First-principles data

Crystal	System	Functional	Remark	Result
amorphous ternary oxide containing indium and gallium in a mole ratio of 3 to 1	In atom (bonded to 5 O; 3.89 Å from the defect) at interstitial H (charge -1; as a hydroxyl; nearest metals Ga at 2.3 Å, In at 2.4 Å, Ga at 2.6 Å, In at 2.6 Å and In at 3.4 Å)	LAK on r²SCAN geometries	such values missed their lab check, which had only other elements; a learned potential made the glass; it may ionize in a larger cell; metals trap two of the electrons, and in HSE06 such forms are almost never as stable as charge +1	¹¹⁵In NQCC (C_Q) -108 MHz
amorphous phase of In-Ga-Zn-O with 3:1:2 cation stoichiometry	In atom (bonded to 6 O; 2.81 Å from the defect) at interstitial H (charge -1; as a hydroxyl; nearest metals Ga at 2.3 Å, Zn at 2.5 Å, In at 2.6 Å, In at 2.8 Å and Zn at 2.8 Å)	LAK on r²SCAN geometries	such values missed their lab check, which had only other elements; a learned potential made the glass; it may ionize in a larger cell; metals trap two of the electrons, and in HSE06 such forms are almost never as stable as charge +1; the sign means little, as η is near 1	¹¹⁵In NQCC (C_Q) -362 MHz
amorphous ternary oxide containing indium and zinc in a mole ratio of 2 to 1	In atom (bonded to 5 O; 3.75 Å from the defect) at interstitial H (charge -1; as a hydroxyl; nearest metals In at 2.4 Å, In at 2.7 Å, In at 2.7 Å, In at 3.3 Å and In at 3.4 Å)	HSE06 on r²SCAN geometries	such values missed their lab check, which had only other elements; a learned potential made the glass; it may ionize in a larger cell; metals trap two of the electrons, and in HSE06 such forms are almost never as stable as charge +1; the sign means little, as η is near 1	¹¹⁵In NQCC (C_Q) -240 MHz
reduced-density amorphous InGaZnO$_4$ (ρ = 4.75 g cm⁻³)	In atom (bonded to 5 O; 2.05 Å from the defect) at an O vacancy (charge 0; the missing O was bonded to 2 In and 1 Ga; nearest metals Ga at 1.4 Å, In at 2.0 Å, In at 2.0 Å, Ga at 3.1 Å and Zn at 3.1 Å)	LAK on r²SCAN geometries	such values missed their lab check, which had only other elements; a learned potential made the glass	¹¹⁵In NQCC (C_Q) 202 MHz
amorphous In-Ga-Zn oxide (In:Ga:Zn = 1:3:6)	In atom (bonded to 4 O at 2.01 to 2.11 Å), defect-free, quenched sample 7	r²SCAN with semicore states	such values missed their lab check, which had only other elements; a learned potential made the glass	¹¹⁵In NQCC (C_Q) -295 MHz
amorphous phase of In-Ga-Zn-O with 3:2:1 cation stoichiometry	In atom (bonded to 6 O; 2.74 Å from the defect) at interstitial H (charge +1; as a hydroxyl; nearest metals Ga at 2.5 Å, In at 2.6 Å, Ga at 2.6 Å, In at 2.7 Å and In at 2.8 Å)	r²SCAN	such values missed their lab check, which had only other elements; a learned potential made the glass	¹¹⁵In NQCC (C_Q) 198 MHz; asymmetry parameter η of the electric field gradient tensor 0.74
amorphous In-Ga-Zn oxide (In:Ga:Zn = 2:1:3)	In atom (bonded to 5 O; 3.70 Å from the defect) at interstitial H (charge -1; as H on metal; nearest metals Zn at 1.7 Å, Zn at 1.8 Å, Zn at 1.9 Å, Ga at 3.5 Å and In at 3.5 Å)	HSE06 on r²SCAN geometries	such values missed their lab check, which had only other elements; a learned potential made the glass; usually not the lowest form at this charge; includes a lasting rearrangement of the glass	¹¹⁵In NQCC (C_Q) 322 MHz
amorphous phase of In-Ga-Zn-O with 2:3:1 cation stoichiometry	In atom (bonded to 5 O; to 6 O without the defect; 2.86 Å from the defect) at an O vacancy with one H 2.9 Å away (charge -1; as H on metal; the missing O was bonded to 2 In and 2 Ga; the metals nearest to the vacant site are Zn at 0.9 Å, In at 2.2 Å, In at 2.4 Å, Ga at 2.6 Å and Zn at 3.4 Å)	HSE06 on r²SCAN geometries	such values missed their lab check, which had only other elements; a learned potential made the glass; metals trap two of the electrons, and in HSE06 such forms are almost never as stable as charge +1	¹¹⁵In NQCC (C_Q) -164 MHz
amorphous In-Ga-Zn oxide (In:Ga:Zn = 3:1:1)	In atom (bonded to 4 O and 1 H; to 5 O without the defect; 2.20 Å from the defect) at an O vacancy holding one H (charge -1; as H on metal; the missing O was bonded to 2 In and 2 Zn; nearest metals Zn at 1.7 Å, In at 2.2 Å, Zn at 2.3 Å, In at 2.6 Å and Zn at 3.7 Å)	LAK on r²SCAN geometries	such values missed their lab check, which had only other elements; a learned potential made the glass; it may ionize in a larger cell; metals trap two of the electrons, and in HSE06 such forms are almost never as stable as charge +1	¹¹⁵In NQCC (C_Q) 273 MHz
amorphous In-Ga oxide (In:Ga = 1:2)	In atom (bonded to 6 O; 3.92 Å from the defect) at an O vacancy holding one H (charge -1; as H on metal; the missing O was bonded to 2 In and 1 Ga; nearest metals In at 1.6 Å, Ga at 1.8 Å, In at 2.5 Å, Ga at 3.1 Å and Ga at 3.3 Å)	LAK on r²SCAN geometries	such values missed their lab check, which had only other elements; a learned potential made the glass; metals trap two of the electrons, and in HSE06 such forms are almost never as stable as charge +1	¹¹⁵In NQCC (C_Q) -157 MHz
amorphous ternary oxide containing indium and zinc in a mole ratio of 5 to 1	In atom (bonded to 5 O; 2.63 Å from the defect) at interstitial H (charge +1; as a hydroxyl; nearest metals Zn at 2.3 Å, In at 2.4 Å, In at 2.4 Å, In at 2.6 Å and In at 3.7 Å)	HSE06 on r²SCAN geometries	such values missed their lab check, which had only other elements; a learned potential made the glass	¹¹⁵In NQCC (C_Q) 180 MHz
amorphous ternary oxide containing indium and gallium in a mole ratio of 2 to 1	In atom (bonded to 6 O; 3.53 Å from the defect) at an O vacancy holding one H (charge +1; as H on metal; the missing O was bonded to 2 In and 1 Ga; nearest metals Ga at 1.9 Å, In at 2.1 Å, In at 2.7 Å, In at 3.3 Å and In at 3.5 Å)	HSE06 on r²SCAN geometries	such values missed their lab check, which had only other elements; a learned potential made the glass	¹¹⁵In NQCC (C_Q) 107 MHz
amorphous ternary oxide containing indium and zinc in a mole ratio of 1 to 1	In atom (bonded to 4 O at 2.06 to 2.09 Å), pristine structure from quench run 5	r²SCAN with semicore states	such values missed their lab check, which had only other elements; a learned potential made the glass	¹¹⁵In NQCC (C_Q) -234 MHz
amorphous phase of In-Ga-Zn-O with 4:1:1 cation stoichiometry	In atom (with a share of the trapped electrons; neighbours O at 2.06, 2.15 and 2.15 Å; nearest metal In at 2.74 Å; 4.9 Å from the defect) at interstitial H (charge -1; as a hydroxyl; nearest metals Zn at 2.5 Å, In at 2.5 Å, In at 2.7 Å, In at 2.8 Å and In at 3.0 Å)	LAK on r²SCAN geometries	such values missed their lab check, which had only other elements; a learned potential made the glass; metals trap two of the electrons, and in HSE06 such forms are almost never as stable as charge +1; includes a lasting rearrangement of the glass	¹¹⁵In NQCC (C_Q) -348 MHz; asymmetry parameter η of the electric field gradient tensor 0.62
amorphous ternary oxide containing indium and zinc in a mole ratio of 1 to 2	In atom (bonded to 5 O; 3.40 Å from the defect) at an O vacancy (charge +2; the missing O was bonded to 2 In and 2 Zn; nearest metals Zn at 2.1 Å, Zn at 2.3 Å, In at 2.4 Å, In at 2.4 Å and Zn at 2.8 Å)	LAK on r²SCAN geometries	such values missed their lab check, which had only other elements; a learned potential made the glass; includes a lasting rearrangement of the glass	¹¹⁵In NQCC (C_Q) 137 MHz
amorphous phase of In-Ga-Zn-O with 1:1:4 cation stoichiometry	In atom (bonded to 5 O; 3.76 Å from the defect) at an O vacancy with one H 3.4 Å away (charge -1; as H on metal; the missing O was bonded to 1 Ga and 2 Zn; the metals nearest to the vacant site are Zn at 1.6 Å, Zn at 1.7 Å, Zn at 2.1 Å, Zn at 2.2 Å and Zn at 3.3 Å)	HSE06 on r²SCAN geometries	such values missed their lab check, which had only other elements; a learned potential made the glass; it may ionize in a larger cell; metals trap two of the electrons, and in HSE06 such forms are almost never as stable as charge +1; includes a lasting rearrangement of the glass; the sign means little, as η is near 1	¹¹⁵In NQCC (C_Q) -123 MHz
amorphous ternary oxide containing indium and gallium in a mole ratio of 1 to 1	In atom (bonded to 6 O; 2.52 Å from the defect) at an O vacancy holding two H (charge +2; as one H on metal and a hydroxyl; the missing O was bonded to 2 In and 2 Ga; nearest metals Ga at 2.0 Å, In at 2.3 Å, Ga at 2.3 Å, In at 3.0 Å and In at 3.3 Å)	HSE06 on r²SCAN geometries	such values missed their lab check, which had only other elements; a learned potential made the glass	¹¹⁵In NQCC (C_Q) 113 MHz
amorphous In-Ga-Zn oxide (In:Ga:Zn = 10:1:1)	In atom (bonded to 6 O at 2.09 to 2.49 Å), defect-free, quenched sample 6	LAK on r²SCAN geometries	such values missed their lab check, which had only other elements; a learned potential made the glass	¹¹⁵In NQCC (C_Q) 253 MHz
amorphous phase of In-Ga-Zn-O with 2:1:2 cation stoichiometry	In atom (bonded to 5 O; to 4 O without the defect; 2.66 Å from the defect) at interstitial H (charge -1; as a hydroxyl; nearest metals Zn at 2.5 Å, In at 2.7 Å, In at 2.8 Å, In at 3.0 Å and Zn at 3.1 Å)	LAK on r²SCAN geometries	such values missed their lab check, which had only other elements; a learned potential made the glass; metals trap two of the electrons, and in HSE06 such forms are almost never as stable as charge +1; includes a lasting rearrangement of the glass	¹¹⁵In NQCC (C_Q) 209 MHz